Computed values

| formula | space group | method | double refraction | refractive index |
|---|---|---|---|---|
| YTiTaO6 | P-3 | r²SCANh, of the electrons alone, at long wavelengths | 0.251 | 2.091 |